{"compound": "TiMoAl2", "space_group": "Imm2, No. 44", "method": "PET-OMat-S (machine-learned potential)", "G_VRH [GPa]": 53.60, "Young's modulus E in the Hill approximation [GPa]": 142.5, "isotropic Poisson ratio (VRH)": 0.329, "polycrystalline longitudinal elastic wave velocity v_l [km s⁻¹]": 6.347, "transverse acoustic velocity v_T in polycrystalline form [km s⁻¹]": 3.203, "θ_D from elastic constants [K]": 426.8}
{"compound": "TiTa6Nb2", "space_group": "P-3m1, No. 164", "method": "MACE-MPA-0 (machine-learned potential)", "E_form [eV atom⁻¹]": 0.02}
{"compound": "TaRu2Ge", "space_group": "I4/mmm, No. 139", "system": "(1 0 0) surface, 6.2 Å thick layer", "method": "r²SCAN", "surface energy [J m⁻²]": 2.43}
{"compound": "HfTi3VN5", "space_group": "Cm", "system": "neutral V-on-Ti antisite (site 3 of 3), 30-atom cell, from the pure elements", "method": "GGA-PBEsol", "ΔE_f [eV]": 1.50}
{"compound": "CoFCl", "system": "neutral Cl vacancy in a sheet, 36-atom cell", "method": "HSE", "remark": "doubtful", "CBM depth below vacuum [eV]": 4.86}
{"compound": "Co3Al", "space_group": "P-6m2, No. 187", "method": "r²SCAN", "net spin moment [μB per atom]": 1.20}
{"compound": "arsenic dioxide", "system": "bromine incorporated on the oxygen sublattice (Br_{O}) (site 1 of 3) in a sheet, 1 of 16 replaced", "method": "HSEsol", "remark": "doubtful", "ionization energy [eV]": 7.22}
{"compound": "Fe2Al", "space_group": "P-3m1", "system": "(0001) surface, 10.2 Å film", "method": "GGA-PBEsol", "workfunction [eV]": 3.92}
{"compound": "ordered In0.5Al0.5S", "space_group": "Pnma, No. 62", "system": "neutral sulfur vacancy defect (Vac_{S}) (3-fold site), vs. pure elements, 32 atoms/cell", "method": "rVV10", "ΔE_f [eV]": 3.84}
{"compound": "YNiP2", "space_group": "I-4m2, No. 119", "system": "(1 0 0) surface, 7.5 Å thick layer", "method": "HSE", "calculated bandgap [eV]": 0.00}
{"compound": "CsNaCuP", "space_group": "P21/m, No. 11", "system": "tin incorporated on the phosphorus sublattice (Sn_{P}), 1 of 8 replaced", "method": "HSE", "remark": "doubtful", "calculated maximum gap around the Fermi energy [eV]": 0.572}
{"compound": "CaMo6S8", "space_group": "R-3, No. 148", "system": "boron incorporated on the sulfur sublattice (B_{S}) (next to 1 Ca and 3 Mo), 1 of 16 replaced", "method": "PET-OMAD-S (machine-learned potential)", "ΔE_sub [eV]": 4.37}
{"compound": "TlIn4I5", "space_group": "Immm", "system": "neutral I vacancy (site 1 of 3), 30-atom cell", "method": "vdW-DF-C09", "calculated maximum gap around the Fermi energy [eV]": 1.083, "calculated HOMO-LUMO gap [eV]": 0.000}
{"compound": "Sr3Mg2", "space_group": "P4/mmm, No. 123", "system": "(1 1 0) surface, 11.8 Å thick layer", "method": "HSE", "workfunction [eV]": 2.74}
{"compound": "Ba2TaN3", "space_group": "C2/c, No. 15", "system": "(0 0 1) surface, 13.2 Å thick layer", "method": "HSE", "CBM depth below vacuum [eV]": 1.26}
{"compound": "ordered Ba0.5Ca0.5As", "space_group": "P-6m2, No. 187", "system": "(11-20) surface, 11.8 Å thick layer", "method": "HSE", "CBM depth below vacuum [eV]": 2.82}
{"compound": "triclinic thallium antimony sulfide", "system": "(0 0 1) surface, 11.2 Å thick layer", "method": "sX-LDA", "calculated bandgap [eV]": 1.80, "experiment": "bulk TlSbS2 (P-1): band gap 1.42 eV (thermal gap, conductivity vs temperature)"}
{"compound": "Ta4Rh5", "system": "(100) film, ~8 Å thick ({110} of the parent cubic lattice)", "method": "GGA-PBEsol", "workfunction [eV]": 4.30}
{"compound": "Ce2N2Se", "space_group": "P-3m1, No. 164", "system": "(10-11) surface, 15.1 Å thick layer", "method": "HSE12s", "calculated bandgap [eV]": 1.50}
{"compound": "Mg2ZrTi", "space_group": "P4mm", "system": "(110) surface, 6.3 Å film", "method": "WC", "density of states within about 0.2 eV of the Fermi energy [states/eV per atom]": 1.438}
{"compound": "InGa4AlSb6", "space_group": "Cm", "system": "(010) surface, 6.5 Å film", "method": "r2SCAN+D4", "CBM depth below vacuum [eV]": 4.38}
{"compound": "Y3Co2Zn", "space_group": "P4/mmm", "system": "(110) surface, 7.1 Å film", "method": "r²SCAN", "density of states within about 0.2 eV of the Fermi energy [states/eV per atom]": 0.805, "spin polarization near the Fermi level [%]": -6.73, "maximum spin magnetic moment on a single atom [Bohr magnetons]": 1.391}
{"compound": "NaLiZnTe2", "space_group": "P3m1, No. 156", "system": "(11-20) surface, 13.3 Å thick layer", "method": "optB88-vdW", "CBM depth below vacuum [eV]": 3.55}
{"compound": "TiMnO4", "space_group": "Cccm, No. 66", "method": "r2SCAN+rVV10", "maximum spin magnetic moment on a single atom [Bohr magnetons]": 2.604}
{"compound": "TiCo2Al5", "space_group": "I4/mmm", "system": "neutral Co-on-Al antisite (12-fold site), 32-atom cell", "method": "GGA-PBEsol", "density of states within about 0.4 eV of the Fermi energy [states/eV per atom]": 0.615, "spin polarization near the Fermi level [%]": -5.48, "net spin magnetisation per cell [Bohr magnetons]": 1.053, "maximum spin magnetic moment on a single atom [Bohr magnetons]": 1.116}
{"compound": "ZrPt4Pd", "space_group": "Cmcm", "method": "EAM (force field)", "B_0 [GPa]": 178}
{"compound": "NbCrPt6", "space_group": "P4/mmm, No. 123", "system": "neutral hydrogen interstitial (H_{i}), supercell size: 32 atoms", "method": "N12", "density of states within about 0.4 eV of the Fermi energy [states/eV per atom]": 0.764, "spin polarization near the Fermi level [%]": 54.15, "net spin magnetisation per cell [Bohr magnetons]": 14.73, "maximum spin magnetic moment on a single atom [Bohr magnetons]": 3.153}
{"compound": "Sc2S2Te", "space_group": "Immm, No. 71", "system": "(0 1 0) surface, 7.6 Å thick layer", "method": "r²SCAN", "ionization energy [eV]": 5.59}
{"compound": "Rh9Co2Zn", "space_group": "P4/mmm, No. 123", "system": "neutral cobalt vacancy defect (Vac_{Co}), vs. pure elements, 48 atoms/cell", "method": "r²SCAN", "ΔE_f [eV]": 1.87}
{"compound": "MgRh2Al", "space_group": "P4/mmm, No. 123", "system": "indium incorporated on the magnesium sublattice (In_{Mg}), 1 of 8 replaced", "method": "optB88-vdW", "remark": "doubtful: it includes the strain energy of another functional's geometry", "ΔE_sub [eV]": 0.01}
{"compound": "LaTa2Ru3", "space_group": "P4/mmm, No. 123", "system": "neutral antisite ruthenium on the tantalum sublattice (Ru_{Ta}), vs. pure elements, 24 atoms/cell", "method": "GGA-PBEsol", "ΔE_f [eV]": 2.12}
{"compound": "KYRuH6", "space_group": "F-43m, No. 216", "system": "barium incorporated on the potassium sublattice (Ba_{K}), 1 of 8 replaced", "method": "HSE", "calculated maximum gap around the Fermi energy [eV]": 3.485, "calculated HOMO-LUMO gap [eV]": 0.000}